Computed values

crystal; space group; case; theory; remark; result
cubic Y₂O₃; Ia3̄, cubic; Ca dopant on an Y site (CaY), 8a position with (x, y, z) = (0, 0, 0); r2SCAN with HSE06 band edges; further charges may be stable; free-to-bound emission linewidth at 300 K (electron capture in charge state 0) 0.62 eV
Cs₂ReO₃Cl₃; Pnma, orthorhombic; (100) face, top layer Cs, then O; r2SCAN+rVV10; -; "energy of occupied surface states above the valence band maximum 0.30 eV; scalar surface stress ½ Tr f (positive if tensile) 0.1 N/m"